[PET-MAD-S 1.6 (machine-learned potential)] Sc2Ru3Al in No. 65: isotropic shear modulus μ (Hill approximation) = 69.01 GPa, polycrystalline Young's modulus (Hill) = 180.0 GPa, ν_VRH = 0.304, isotropic aggregate VP = 5.692 km/s, polycrystalline transverse sound velocity = 3.019 km/s, ΘD (elastic) = 404.1 K
[PET-OMAD-S (machine-learned potential)] Sr3Ga2SnSi in Imm2: isotropic shear modulus μ (Hill approximation) = 27.74 GPa, polycrystalline Young's modulus (Hill) = 67.34 GPa, ν_VRH = 0.214, isotropic aggregate VP = 4.051 km/s, polycrystalline transverse sound velocity = 2.444 km/s, ΘD (elastic) = 264.8 K
[PET-MAD-S 1.6+D3(BJ) (machine-learned potential)] Cs2SrCaCl6 in No. 225: isotropic shear modulus μ (Hill approximation) = 13.14 GPa, polycrystalline Young's modulus (Hill) = 33.68 GPa, elastic tensor component C11 = 59.77 GPa, elastic tensor component C12 = 8.74 GPa, elastic tensor component C44 = 8.14 GPa, ν_VRH = 0.282
[PET-MAD-S 1.6 (machine-learned potential)] BaPb4SnS6 in No. 12: isotropic shear modulus μ (Hill approximation) = 24.38 GPa, polycrystalline Young's modulus (Hill) = 62.67 GPa, largest normal-mode wavenumber at the simulation cell's Brillouin-zone center = 241.1 cm⁻¹, mixing energy relative to Ba5SnS6 and Pb5SnS6 in the C2/m structure = 2.969 meV atom⁻¹, ν_VRH = 0.285, isotropic aggregate VP = 3.558 km/s
[SevenNet-l3i5 (machine-learned potential)] Ti6WMoC4 in No. 160: isotropic shear modulus μ (Hill approximation) = 70.70 GPa, polycrystalline Young's modulus (Hill) = 187.1 GPa, elastic tensor component C11 = 287.8 GPa, elastic tensor component C12 = 144.6 GPa, elastic tensor component C13 = 117.5 GPa, elastic tensor component C33 = 260.4 GPa
[PET-OMAD-S (machine-learned potential)] MgPb3Sn2Te6 in No. 12: isotropic shear modulus μ (Hill approximation) = 22.81 GPa, polycrystalline Young's modulus (Hill) = 58.37 GPa, ν_VRH = 0.279, isotropic aggregate VP = 3.200 km/s, polycrystalline transverse sound velocity = 1.770 km/s, ΘD (elastic) = 186.2 K
[PET-OMat-S (machine-learned potential)] Rb2KTlI4 in No. 10: isotropic shear modulus μ (Hill approximation) = 5.00 GPa, polycrystalline Young's modulus (Hill) = 12.87 GPa, ν_VRH = 0.288, isotropic aggregate VP = 2.076 km/s, polycrystalline transverse sound velocity = 1.132 km/s, ΘD (elastic) = 102.7 K
[MACE-MPA-0 (machine-learned potential)] Ba4YLu3O10 in No. 5: isotropic shear modulus μ (Hill approximation) = 41.13 GPa, polycrystalline Young's modulus (Hill) = 107.3 GPa, largest normal-mode wavenumber at the simulation cell's Brillouin-zone center = 631.8 cm⁻¹, mixing energy relative to Ba2Lu2O5 and Ba2Y2O5 in the Ima2 structure = 0.704 meV atom⁻¹, ν_VRH = 0.304, isotropic aggregate VP = 4.699 km/s
[PET-OMAD-S (machine-learned potential)] Sc3Ru2Al in No. 123: isotropic shear modulus μ (Hill approximation) = 57.93 GPa, polycrystalline Young's modulus (Hill) = 148.5 GPa, elastic tensor component C11 = 216.0 GPa, elastic tensor component C12 = 69.30 GPa, elastic tensor component C13 = 74.56 GPa, elastic tensor component C33 = 161.4 GPa
[PET-MAD-S 1.6 (machine-learned potential)] In4AlP3N2 in No. 8: isotropic shear modulus μ (Hill approximation) = 42.55 GPa, polycrystalline Young's modulus (Hill) = 110.2 GPa, largest normal-mode wavenumber at the simulation cell's Brillouin-zone center = 661.5 cm⁻¹, mixing energy relative to In4AlP5 and In4AlN5 in the Imm2 structure = 108.2 meV atom⁻¹, ν_VRH = 0.295, Vickers hardness (empirical model) = 6.425 GPa
[PET-OMat-S (machine-learned potential)] Cs2LaBiSe4 in No. 10: isotropic shear modulus μ (Hill approximation) = 17.58 GPa, polycrystalline Young's modulus (Hill) = 44.24 GPa, ν_VRH = 0.258, isotropic aggregate VP = 3.170 km/s, polycrystalline transverse sound velocity = 1.810 km/s, ΘD (elastic) = 181.4 K
[rigid-ion Morse (force field)] Mg2SnGeO6 in No. 146: isotropic shear modulus μ (Hill approximation) = 78.98 GPa, polycrystalline Young's modulus (Hill) = 204.3 GPa, largest normal-mode wavenumber at the simulation cell's Brillouin-zone center = 805.1 cm⁻¹, mixing energy relative to MgGeO3 and MgSnO3 in the R-3 structure = 9.736 meV atom⁻¹, ν_VRH = 0.294, isotropic aggregate VP = 7.188 km/s
[PET-OMAD-S (machine-learned potential)] MgAl2Se4 in No. 111: isotropic shear modulus μ (Hill approximation) = 19.39 GPa, polycrystalline Young's modulus (Hill) = 50.17 GPa, elastic tensor component C11 = 61.70 GPa, elastic tensor component C12 = 44.23 GPa, elastic tensor component C13 = 26.45 GPa, elastic tensor component C33 = 53.21 GPa
[PET-OMat-S (machine-learned potential)] TaPd2P2 in No. 164: isotropic shear modulus μ (Hill approximation) = 52.42 GPa, polycrystalline Young's modulus (Hill) = 142.4 GPa, elastic tensor component C11 = 240.5 GPa, elastic tensor component C12 = 143.0 GPa, elastic tensor component C13 = 136.9 GPa, elastic tensor component C33 = 199.7 GPa
[PET-OMat-S (machine-learned potential)] ZrCoNiSi2 in No. 119: isotropic shear modulus μ (Hill approximation) = 79.23 GPa, polycrystalline Young's modulus (Hill) = 205.2 GPa, elastic tensor component C11 = 244.7 GPa, elastic tensor component C12 = 105.9 GPa, elastic tensor component C13 = 137.4 GPa, elastic tensor component C33 = 258.3 GPa
[PET-OMAD-S (machine-learned potential)] YPd3P in No. 107: isotropic shear modulus μ (Hill approximation) = 43.91 GPa, polycrystalline Young's modulus (Hill) = 119.5 GPa, elastic tensor component C11 = 183.8 GPa, elastic tensor component C12 = 117.8 GPa, elastic tensor component C13 = 114.9 GPa, elastic tensor component C33 = 228.1 GPa